Simulation summary

Crystal & Symmetry & System & Functional & Result \\
\hline
NiCu & Pm-3m & - & MEAM (force field) & volume 11.3 Å³/atom \\
BaSnNb2O6 & #123 & (001) in-plane biaxial strain of -3% & GGA-PBE & density of states within about 0.2 eV of the Fermi level 0.302 states/eV per atom \\